First-principles data

According to r2SCAN, interstitial carbon diffusion in TiB2 [P6/mmm, hexagonal] (at the highest saddle for diffusion in three dimensions, C next to 2 B, host B displaced off the lattice sites) has a vibrational quantum of C for the lower of two modes orthogonal to the reaction coordinate (rigid host) of 52 meV and an energy ħω of the higher of the two C modes transverse to the diffusion path (frozen lattice) of 144 meV.
According to RPBE, C migration by the interstitial mechanism in Co [P63/mmc] (ferromagnetic, at the highest saddle for diffusion within the (001) plane, C next to 6 Co) has a vibrational quantum of C for the lower of two modes orthogonal to the reaction coordinate (rigid host) of 34 meV and an energy ħω of the higher of the two C modes transverse to the diffusion path (frozen lattice) of 119 meV.
At the r2SCAN level, C trapped at a vacancy of Pd in Pd2Si [P-62m] (the lowest of the inequivalent Pd sites, C next to 2 Si and 2 Pd) shows a lowest of the three local vibrational mode energies of C (host atoms fixed) of 34 meV, a C vibrational energy ħω (middle of three modes, frozen host lattice) of 45 meV and a vibrational quantum hν of C in a rigid host (stiffest of three modes) of 98 meV.
At the r2SCAN level, the V_Ta–C complex in Ta2N [P-31m, trigonal] (C next to 5 Ta, host N displaced off the lattice sites) shows a lowest of the three local vibrational mode energies of C (host atoms fixed) of 56 meV, a C vibrational energy ħω (middle of three modes, frozen host lattice) of 87 meV and a vibrational quantum hν of C in a rigid host (stiffest of three modes) of 89 meV.
According to r2SCAN, interstitial carbon diffusion in Ta5N6 [P63/mcm, hexagonal] (at rest C takes a site of N and pushes that atom out, at the highest saddle for diffusion within the (001) plane, C next to 2 N and 3 Ta) (remark: the real crystal is probably full of vacancies, unlike this ideal one) has a vibrational quantum of C for the lower of two modes orthogonal to the reaction coordinate (rigid host) of 56 meV and an energy ħω of the higher of the two C modes transverse to the diffusion path (frozen lattice) of 139 meV.